DFT results

Calculations on selenium on a lattice site in Si (charge +1, spin 1/2, about Td symmetry, nucleus: Si with 4 Si at 2.36 Å, 5.92 Å from the atom with the most spin, mean of 24 alike) with DD-PBE0 on HSE06 geometries yield a site spin magnetisation (Voronoi-cell integration) of 0.001 electrons.
With r2SCAN on HSE06 geometries, we obtain for B on Si's site in 4H-SiC in P63mc (4H polytype, charge 0, spin 1/2, on the hexagonal site of Si, about Cs symmetry, nucleus: Si with 4 C at 1.86 to 1.89 Å, 1.86 Å from the atom with the most spin) a site spin magnetisation (Voronoi-cell integration) of 0.003 electrons.